Computed values

We ran r²SCAN on ordered Hf0.5Ti0.5Ag5 [I4/mmm] and found that its volume is 17.6 Å³/atom.
We ran r²SCAN on ZrAl3-type Pd3In (ε_biax = -1.5% in the (110) plane) and found that its density of states within about 0.2 eV of the Fermi level is 0.340 states/eV per atom, its energy relative to the unstrained cell is 4.829 meV/atom and its mean in-plane stress, positive in tension is -3.202 GPa.
When InAl5PSb5 [P3m1] is calculated with r²SCAN, the elastic Debye temperature is 291.4 K.
When Cu2SiSe3 [P21/c] (ε_biax = +1.5% in the (001) plane) is calculated with HLE17, the calculated band gap is 1.51 eV.
When C22H24S2 [P-1] (pressure: 2 GPa) is calculated with HSE06+D3, the lattice constant a is 4.280 Å, the lattice constant b is 7.610 Å, the lattice constant c is 12.26 Å, the density is 1.478 g/cm³, the mean distance to the nearest neighbour is 1.164 Å and the shortest distance from H to its first shell of neighbours is 1.081 Å.
When Co3NiAl2 [Cm] (ε_biax = -1.6% in the (100) plane) is calculated with r²SCAN, the magnetic moment is 0.80 μB/atom.
We ran PBEsol+DMFT on TaNbVWTe8 [Cm] (+4.5% (100) biaxial strain, out-of-plane dimension fixed) and found that its largest lasting moment of a d shell in the paramagnet is 1.361 μB, its largest instantaneous moment of a d shell is 2.245 μB and its mass enhancement of the quasiparticles is 1.816.
When HfZr2S2Se4 [P3m1] is calculated with DFT-LDA (remark: doubtful: the gap is so narrow that the bands may be inverted), the electron effective mass is 0.48 m_e.
When Hg7Se6Te [R3m] is calculated with GGA-PBEsol, the volume is 29.8 Å³/atom.
When Pb2ScBiO6 [Fm-3m] is calculated with r²SCAN, the volume is 14.2 Å³/atom.
When La2Y3PdPt [P-1] (ε_biax = -0.75% in the (001) plane) is calculated with r²SCAN, the longest distance from Y to its first shell of neighbours is 3.056 Å and the strain normal to the (001) plane is 0.716 %.
We ran SG4 on beta′-TaRu (+1.5% axial strain along [001] at fixed cross-section) and found that its density of states within about 0.2 eV of the Fermi level is 0.993 states/eV per atom, its mean Fermi velocity is 4.932 10⁵ m/s, its energy relative to the unstrained cell is 3.444 meV/atom and its uniaxial stress, positive in tension is 5.277 GPa.
We ran MACE-MPA-0 (machine-learned potential) on HfZr7C4As [R3m] and found that its bulk modulus is 109 GPa.
We ran r²SCAN on Cu2ZnGeS2Te2 [C2] (ε_biax = +1.2% in the (001) plane) and found that its energy relative to the unstrained cell is 2.134 meV/atom and its mean in-plane stress, positive in tension is 1.242 GPa.
We ran PBEsol+DMFT on NbCoSe2 [P-4m2] (ε_biax = +2.4% in the (001) plane) and found that its largest lasting moment of a d shell in the paramagnet is 0.526 μB, its largest instantaneous moment of a d shell is 1.718 μB and its mass enhancement of the quasiparticles is 1.655.
When Hf2VB6 [P6/mmm] is calculated with GGA-PBEsol, the elastic constant C33 is 429.2 GPa, the elastic constant C44 is 243.9 GPa, the Poisson's ratio (Hill average) is 0.167, the longitudinal speed of sound in a polycrystal is 7.773 km/s, the transverse speed of sound in a polycrystal is 4.915 km/s and the elastic Debye temperature is 769.1 K.